Simulation summary

GaBiV2O8 (P-1), on the lattice of InGaV2O8 by DFT-HSE06 → calculated VBM–CBM gap 2.24 eV